{"formula": "interstitial H near the interface of amorphous Al2O3 on amorphous SiO2", "case": "3.6 Å into the amorphous SiO2 from interface 2, bonded to 1 O at charge +1, bonded to 1 Si at charge -1", "xc": "TASK", "remark": "one site in one model; shallow levels aren't counted", "stable charge state at the VBM of amorphous Al2O3 [e]": 1, "charge state of lowest formation energy at the conduction band minimum of amorphous Al2O3 [e]": -1}